PET-OMAD-S (machine-learned potential) predicts that ordered Hf0.25Zr0.75N in P-6m2, no. 187 has an elastic constant C44 of 138.9 GPa.